Simulation summary

| compound | symmetry | system | method | remark | ΔE<sub>f</sub> [eV] |
|---|---|---|---|---|---|
| glaserite-type Rb<sub>3</sub>NaRu<sub>2</sub>O<sub>8</sub> | - | neutral Na interstitial, 28-site supercell, all Δμ = 0 relative to the elemental phases | DFT-HSE06 | doubtful: it includes the strain energy of another functional's geometry | -0.79 |
| Bi4Sb2Se3Te6 | P3m1 | neutral Sb-on-Bi antisite (site 2 of 4), 45-atom cell, from the pure elements | rVV10 | - | 0.27 |
| HgZn<sub>7</sub>S<sub>6</sub>Se<sub>2</sub> | P3m1 | neutral Se monovacancy (site 2 of 2), 48-site supercell, all Δμ = 0 relative to the elemental phases | DFT-HSE06 | doubtful: it includes the strain energy of another functional's geometry | 3.63 |
| Cd5Zn3Se2Te6 | R3m | neutral Cd vacancy (site 4 of 5), 48-atom cell, from the pure elements | r2SCAN+D4 | doubtful: it includes the strain energy of another functional's geometry | 2.69 |
| Hf<sub>2</sub>AgZn<sub>2</sub> | P4/mbm | neutral Ag monovacancy, 30-site supercell, all Δμ = 0 relative to the elemental phases | DFT-r2SCAN | - | 2.22 |
| ScVFe4 | F-43m | neutral Fe vacancy, 24-atom cell, from the pure elements | SevenNet-l3i5 (machine-learned potential) | - | 1.36 |
| Ga<sub>8</sub>P<sub>3</sub>As<sub>2</sub>Sb<sub>3</sub> | P3m1 | neutral P interstitial, 48-site supercell, all Δμ = 0 relative to the elemental phases | DFT-HSE06 | doubtful: it includes the strain energy of another functional's geometry | 2.25 |
| MgCe<sub>2</sub>Si<sub>2</sub> | P4/mbm | neutral Si antisite on the Mg site, 30-site supercell, all Δμ = 0 relative to the elemental phases | MACE-MPA-0 (machine-learned potential) | - | 0.14 |
| Na<sub>2</sub>NiVF<sub>7</sub> | Imma | neutral Ni monovacancy, 44-site supercell, all Δμ = 0 relative to the elemental phases | DFT-HSE06 | not the ground state; doubtful: it includes the strain energy of another functional's geometry | 5.08 |
| ZrNiAuAl | P-6m2 | neutral Au monovacancy, 32-site supercell, all Δμ = 0 relative to the elemental phases | OFR2 | doubtful: it includes the strain energy of another functional's geometry | 2.20 |
| ScNiNO | Pmmm | neutral N monovacancy, 32-site supercell, all Δμ = 0 relative to the elemental phases | DFT-r2SCAN | - | 2.93 |
| Hf<sub>3</sub>PtS<sub>8</sub> | - | neutral Pt antisite on the Hf site (site 1 of 2) in a sheet, 36-site supercell, all Δμ = 0 relative to the elemental phases | r2SCAN+SOC | doubtful: it includes the strain energy of another functional's geometry | 4.19 |
| Ge<sub>2</sub>BiGaTe<sub>5</sub> | R3m | neutral Bi interstitial, 36-site supercell, all Δμ = 0 relative to the elemental phases | vdW-DF-cx | doubtful: it includes the strain energy of another functional's geometry | 0.15 |
| delafossite YbAgO<sub>2</sub> | - | neutral interstitial H atom, 28-site supercell, all Δμ = 0 relative to the elemental phases | r2SCAN+D3(BJ) | doubtful: it includes the strain energy of another functional's geometry | -0.64 |
| Cd3ZnSn2O8 | Pm | neutral Sn vacancy (site 1 of 2), 28-atom cell, from the pure elements | DFT-HSE06 | doubtful: it includes the strain energy of another functional's geometry | 11.43 |
| PdAu<sub>2</sub>In | P4/mmm | neutral In monovacancy, 32-site supercell, all Δμ = 0 relative to the elemental phases | DFT-PBEsol | - | 1.19 |
| In<sub>4</sub>P<sub>3</sub>Sb | P1 | neutral In monovacancy (site 2 of 4), 32-site supercell, all Δμ = 0 relative to the elemental phases | AM05 | doubtful: it includes the strain energy of another functional's geometry | 2.21 |
| Mg<sub>4</sub>Pb<sub>4</sub>S<sub>7</sub>Se | C2/m | neutral Mg monovacancy (next to 5 S and 1 Se), 32-site supercell, all Δμ = 0 relative to the elemental phases | DFT-r2SCAN | - | 4.50 |
| Y<sub>2</sub>Sc<sub>3</sub>AlN<sub>6</sub> | C2 | neutral N monovacancy (site 1 of 3), 48-site supercell, all Δμ = 0 relative to the elemental phases | SevenNet-0 (machine-learned potential) | - | 3.29 |
| CsF₆HgRb | P3m1 | neutral V_F (3-fold site), 27-atom simulation cell, with respect to the elemental phases | DFT-r2SCAN | doubtful: the cells may differ in a second way, such as a distortion that only some of them made, so their differences needn't come from the stated change | 0.36 |
| Li<sub>2</sub>SnI<sub>4</sub> | P-1 | neutral I monovacancy (5-fold site), 35-site supercell, all Δμ = 0 relative to the elemental phases | SevenNet-0+D3(BJ) (machine-learned potential) | - | 1.82 |
| LiAgAl<sub>2</sub>S<sub>4</sub> | I-4 | neutral Al interstitial, 32-site supercell, all Δμ = 0 relative to the elemental phases | r2SCAN+D3(BJ) | - | 4.13 |
| Al<sub>2</sub>PAs | P-4m2 | neutral As monovacancy, 32-site supercell, all Δμ = 0 relative to the elemental phases | DFT-PBEsol | - | 3.65 |
| HfPt<sub>2</sub>NiSi<sub>4</sub> | Pm | neutral Hf monovacancy, 32-site supercell, all Δμ = 0 relative to the elemental phases | DFT (LDA) | doubtful: it includes the strain energy of another functional's geometry | 2.64 |